DFT results

[DFT (PBEsol)] PdFe (R-3m): density = 10.10 g/cm³, nearest-neighbor distance averaged over all atoms = 2.648 Å, lattice parameter a = 2.676 Å, cell parameter along the c axis = 12.90 Å, average Pd-site bond length (12 nearest neighbors) = 2.662 Å
[DFT (PBEsol)] ZrTaGe2Si2 (C2): density = 8.241 g/cm³, nearest-neighbor distance averaged over all atoms = 2.626 Å, lattice parameter a = 5.012 Å, b lattice parameter = 8.593 Å, cell parameter along the c axis = 5.091 Å, angle between the a and c axes of the conventional cell = 119.5 deg
[DFT (PBE)] HfCrN2 (P-6m2): density = 10.60 g/cm³, nearest-neighbor distance averaged over all atoms = 2.128 Å, lattice parameter a = 2.900 Å, cell parameter along the c axis = 5.563 Å, average Cr-site bond length (6 nearest neighbors) = 2.076 Å
[DFT (PBEsol)] TaWN2 (P-6m2): density = 15.77 g/cm³, nearest-neighbor distance averaged over all atoms = 2.192 Å, lattice parameter a = 2.886 Å, cell parameter along the c axis = 5.731 Å, average Ta-site bond length (6 nearest neighbors) = 2.210 Å
[DFT (PBE)] TiW (Pm-3m): density = 11.99 g/cm³, nearest-neighbor distance averaged over all atoms = 2.752 Å, lattice parameter a = 3.178 Å, minimum W–neighbor distance d_min = 2.752 Å
[DFT-LDA] Fe4CSi3 (R3): density = 6.699 g/cm³, nearest-neighbor distance averaged over all atoms = 2.058 Å, lattice parameter a = 6.239 Å, cell parameter along the c axis = 7.052 Å, average C-site bond length (13 nearest neighbors) = 2.472 Å
[DFT (PBE)] AgIn (Pm-3m): density = 8.618 g/cm³, nearest-neighbor distance averaged over all atoms = 3.032 Å, lattice parameter a = 3.501 Å, average In-site bond length (8 nearest neighbors) = 3.032 Å
[DFT (PBEsol)] KLaHf2O6 (Fm-3m): density = 7.685 g/cm³, nearest-neighbor distance averaged over all atoms = 2.212 Å, lattice parameter a = 8.170 Å, average Hf-site bond length (6 nearest neighbors) = 2.043 Å
[r2SCAN meta-GGA] zinc-blende ZnS (F-43m): density = 4.133 g/cm³, nearest-neighbor distance averaged over all atoms = 2.334 Å, lattice parameter a = 5.390 Å, average S-site bond length (4 nearest neighbors) = 2.334 Å [observed: density = 4.09 g/cm³ (β, 300 K), a = 5.41 Å (cubic, 300 K)]
[DFT (PBEsol)] Al (Im-3m): density = 2.694 g/cm³, nearest-neighbor distance averaged over all atoms = 2.785 Å, lattice parameter a = 3.216 Å, average Al-site bond length (8 nearest neighbors) = 2.785 Å [observed: Al (Fm-3m): density = 2.699 g/cm³ (99.996% Al)]
[DFT (PBE)] Sc2Ga3BN6 (Cm): density = 4.771 g/cm³, nearest-neighbor distance averaged over all atoms = 1.861 Å, lattice parameter a = 11.38 Å, b lattice parameter = 3.249 Å, cell parameter along the c axis = 7.485 Å, angle between the a and c axes of the conventional cell = 97.87 deg
[DFT (PBEsol)] InScO3 (R3c): density = 5.657 g/cm³, nearest-neighbor distance averaged over all atoms = 2.074 Å, lattice parameter a = 5.410 Å, cell parameter along the c axis = 14.44 Å, average In-site bond length (6 nearest neighbors) = 2.200 Å
[DFT (PBEsol)] rock-salt scandium phosphide (Fm-3m): density = 3.479 g/cm³, nearest-neighbor distance averaged over all atoms = 2.627 Å, lattice parameter a = 5.253 Å, average Sc-site bond length (6 nearest neighbors) = 2.627 Å [observed: density = 3.365 g/cm³ (NaCl type, powder, x-ray density), a = 5.312 Å (NaCl type)]
[DFT (PBE)] Ti4ZnGaC2 (P-6m2): density = 5.249 g/cm³, nearest-neighbor distance averaged over all atoms = 2.300 Å, lattice parameter a = 3.067 Å, cell parameter along the c axis = 13.61 Å, average Ga-site bond length (6 nearest neighbors) = 2.843 Å
[r2SCAN meta-GGA] HfSn5N8 (I-4): density = 6.929 g/cm³, nearest-neighbor distance averaged over all atoms = 2.047 Å, lattice parameter a = 7.499 Å, cell parameter along the c axis = 7.536 Å, average Sn-site bond length (4 nearest neighbors) = 2.054 Å
[DFT (PBEsol)] rutile titanium dioxide: density = 4.270 g/cm³, nearest-neighbor distance averaged over all atoms = 1.944 Å, lattice parameter a = 4.594 Å, cell parameter along the c axis = 2.943 Å, average Ti-site bond length (6 nearest neighbors) = 1.955 Å [observed: density = 4.25 g/cm³ (rutile, synthetic), a = 4.589, c = 2.958 Å (rutile, ceramic, 298 K, XRD Rietveld refinement)]
[rev-vdW-DF2] FeNiP2S6 (C2): density = 3.320 g/cm³, nearest-neighbor distance averaged over all atoms = 2.124 Å, lattice parameter a = 5.821 Å, b lattice parameter = 10.16 Å, cell parameter along the c axis = 6.533 Å, angle between the a and c axes of the conventional cell = 107.2 deg
[DFT (PBEsol)] Hf2ZrGeO8 (Amm2): density = 8.355 g/cm³, nearest-neighbor distance averaged over all atoms = 1.957 Å, lattice parameter a = 3.567 Å, b lattice parameter = 6.868 Å, cell parameter along the c axis = 10.53 Å, average Ge-site bond length (4 nearest neighbors) = 1.901 Å
[DFT (PBE)] As2OTe2 (P4/nmm): density = 5.983 g/cm³, nearest-neighbor distance averaged over all atoms = 2.513 Å, lattice parameter a = 3.892 Å, cell parameter along the c axis = 15.43 Å, average distance from the As site to its first coordination shell = 2.547 Å
[rev-vdW-DF2] NiO (Fm-3m), -0.75% biaxial strain in the (001) plane (remark: not the ground state): density = 7.000 g/cm³, nearest-neighbor distance averaged over all atoms = 2.060 Å, minimum distance from Ni to its nearest neighbors = 2.060 Å, d_max from Ni to its first coordination shell = 2.087 Å, strain along the (001) plane normal = 0.503 % [observed: unstrained NiO (Fm-3m): density = 6.72 g/cm³ (298 K)]
[DFT (PBEsol)] Gd2GaAlO6 (C2/m): density = 7.286 g/cm³, nearest-neighbor distance averaged over all atoms = 1.998 Å, lattice parameter a = 11.57 Å, b lattice parameter = 3.215 Å, cell parameter along the c axis = 6.219 Å, angle between the a and c axes of the conventional cell = 92.51 deg
[DFT (PBEsol)] thallium manganese fluoride (Pm-3m): density = 7.052 g/cm³, nearest-neighbor distance averaged over all atoms = 2.278 Å, lattice parameter a = 4.207 Å, average Tl-site bond length (12 nearest neighbors) = 2.975 Å [observed: density = 6.79 g/cm³ (cubic perovskite), a = 4.251 Å (cubic perovskite, single crystal, 298 K)]
[DFT (PBEsol)] omega-tantalum: density = 16.69 g/cm³, nearest-neighbor distance averaged over all atoms = 2.699 Å, lattice parameter a = 4.807 Å, cell parameter along the c axis = 2.699 Å, average distance from the Ta site to its first coordination shell = 2.970 Å [observed: Ta (cubic, Im-3m): density = 16.6 g/cm³]
[DFT (PBEsol)] SnPbSeTe (Pmm2): density = 7.260 g/cm³, nearest-neighbor distance averaged over all atoms = 2.988 Å, lattice parameter a = 4.372 Å, b lattice parameter = 6.194 Å, cell parameter along the c axis = 4.498 Å, average distance from the Pb site to its first coordination shell = 3.100 Å
[DFT (PBE)] Ta2Ag (P-3m1): density = 14.25 g/cm³, nearest-neighbor distance averaged over all atoms = 2.643 Å, lattice parameter a = 4.891 Å, cell parameter along the c axis = 2.643 Å, average Ta-site bond length (14 nearest neighbors) = 3.071 Å
[DFT (PBE)] GaInAsSb (R3m): density = 5.286 g/cm³, nearest-neighbor distance averaged over all atoms = 2.651 Å, lattice parameter a = 4.381 Å, cell parameter along the c axis = 21.61 Å, average In-site bond length (4 nearest neighbors) = 2.748 Å
[DFT (PBEsol)] Sr2BiNbO6 (Pmm2): density = 5.717 g/cm³, nearest-neighbor distance averaged over all atoms = 2.084 Å, lattice parameter a = 3.977 Å, b lattice parameter = 7.819 Å, cell parameter along the c axis = 5.353 Å, average Sr-site bond length (8 nearest neighbors) = 2.758 Å
[DFT (PBE)] ZrSnGe3SiN8 (Pm): density = 4.894 g/cm³, nearest-neighbor distance averaged over all atoms = 1.852 Å, lattice parameter a = 8.202 Å, b lattice parameter = 3.196 Å, cell parameter along the c axis = 8.254 Å, angle between the a and c axes of the conventional cell = 117.0 deg
[DFT (PBEsol)] CsRbSnF6 (P-3m1), P-3m1 order with 0% unlike pairs: density = 4.631 g/cm³, nearest-neighbor distance averaged over all atoms = 2.218 Å, lattice parameter a = 6.166 Å, cell parameter along the c axis = 9.823 Å
[DFT (PBE)] In3GaAlAs5 (Cm): density = 5.003 g/cm³, nearest-neighbor distance averaged over all atoms = 2.542 Å, lattice parameter a = 14.09 Å, b lattice parameter = 4.252 Å, cell parameter along the c axis = 10.39 Å, angle between the a and c axes of the conventional cell = 119.5 deg
[DFT (PBEsol)] KTlI2 (P-3m1): density = 4.927 g/cm³, nearest-neighbor distance averaged over all atoms = 3.471 Å, lattice parameter a = 4.809 Å, cell parameter along the c axis = 8.369 Å, average I-site bond length (6 nearest neighbors) = 3.477 Å
[DFT (PBEsol)] SrCaZr2O6 (Pmm2): density = 4.772 g/cm³, nearest-neighbor distance averaged over all atoms = 2.125 Å, lattice parameter a = 4.085 Å, b lattice parameter = 8.174 Å, cell parameter along the c axis = 4.232 Å, average Ca-site bond length (4 nearest neighbors) = 2.380 Å